HSE06 (relaxed in HSE06) gives oxygen vacancy in low-density amorphous InGaZnO<sub>4</sub> (5.53 g/cm³) (averaged across samples) (remark: a learned potential made the glass; not checked against measurements) a long-range migration barrier from the deepest site (charge +2) of 1.43 eV.